{"formula": "Bi2O2Se", "sg": "I4/mmm", "case": "+3.6% shear strain between [100] and [001]", "xc": "SCAN", "E_strain [meV atom⁻¹]": 0.793, "tangential stress [GPa]": 0.416}
{"formula": "ZnTe", "sg": "F-43m", "case": "+1.6% uniaxial strain along [111], other dimensions held", "xc": "r²SCAN", "E_strain [meV atom⁻¹]": 2.116, "σ_uniaxial (tensile > 0) [GPa]": 1.467}
{"formula": "scheelite O4SrW", "sg": "I41/a, No. 88", "case": "+0.75% uniaxial deformation along [110]", "xc": "MACE-MPA-0 (machine-learned potential)", "E_strain [meV atom⁻¹]": 0.216, "σ_uniaxial (tensile > 0) [GPa]": 0.598}
{"formula": "InN", "sg": "F-43m", "case": "-1.2% uniaxial strain along [111]", "xc": "MS0", "E_strain [meV atom⁻¹]": 1.577, "σ_uniaxial (tensile > 0) [GPa]": -2.390}
{"formula": "zinc-blende AsGa", "case": "+1.5% uniaxial deformation along [001]", "xc": "SCAN", "E_strain [meV atom⁻¹]": 1.702, "σ_uniaxial (tensile > 0) [GPa]": 1.352}
{"formula": "YScIn2N4", "sg": "R3m", "case": "-2% uniaxial strain along [0001]", "xc": "GGA-PBEsol", "E_strain [meV atom⁻¹]": 4.806, "σ_uniaxial (tensile > 0) [GPa]": -5.965}
{"formula": "Zr2N2S", "sg": "P-3m1", "case": "-1.6% uniaxial strain along [0001]", "xc": "GGA-PBEsol", "E_strain [meV atom⁻¹]": 2.480, "σ_uniaxial (tensile > 0) [GPa]": -3.429}
{"formula": "C2LiO2", "sg": "C2/m, No. 12", "case": "(010)-plane biaxial strain: +1%", "xc": "GGA-PBEsol", "E_strain [meV atom⁻¹]": 0.656, "mean in-plane stress σ_∥ (positive = tensile) [GPa]": 0.933}
{"formula": "AlCoIrZr", "sg": "F-43m, No. 216", "case": "(001)-plane biaxial strain: +1.2%", "xc": "MACE-MPA-0 (machine-learned potential)", "E_strain [meV atom⁻¹]": 2.257, "mean in-plane stress σ_∥ (positive = tensile) [GPa]": 2.074}
{"formula": "F5InSn", "sg": "Immm, No. 71", "case": "(001)-plane biaxial strain: +1.5%", "xc": "BEEF-vdW", "E_strain [meV atom⁻¹]": 1.623, "mean in-plane stress σ_∥ (positive = tensile) [GPa]": 1.074}
{"formula": "HSY", "sg": "P63/mmc, No. 194", "case": "(11-20)-plane biaxial strain: +1%", "xc": "SCAN+rVV10", "E_strain [meV atom⁻¹]": 1.455, "mean in-plane stress σ_∥ (positive = tensile) [GPa]": 2.091}
{"formula": "wurtzite CdSe", "sg": "P63mc, No. 186", "case": "+2% uniaxial deformation along [1-100]", "xc": "BEEF-vdW", "E_strain [meV atom⁻¹]": 1.264, "σ_uniaxial (tensile > 0) [GPa]": 0.771}
{"formula": "K2SSbScTe3", "sg": "Pm, No. 6", "case": "+2.4% uniaxial deformation along [001]", "xc": "MACE-MPA-0 (machine-learned potential)", "E_strain [meV atom⁻¹]": 2.274, "σ_uniaxial (tensile > 0) [GPa]": 0.920}
{"formula": "SnGeO4", "sg": "I-4m2", "case": "+2% biaxial strain in the (001) plane, other dimensions held", "xc": "GGA-PBEsol", "E_strain [meV atom⁻¹]": 9.737, "mean in-plane stress σ_∥ (positive = tensile) [GPa]": 6.502}
{"formula": "Ge8PbSn3", "sg": "P3m1, No. 156", "case": "(11-20)-plane biaxial strain: -2.25%", "xc": "rVV10", "E_strain [meV atom⁻¹]": 7.947, "mean in-plane stress σ_∥ (positive = tensile) [GPa]": -1.938}
{"formula": "AuBa2Sb", "sg": "Fm-3m, No. 225", "case": "(001)-plane biaxial strain: +3%", "xc": "GGA-PBEsol", "E_strain [meV atom⁻¹]": 13.43, "mean in-plane stress σ_∥ (positive = tensile) [GPa]": 2.175}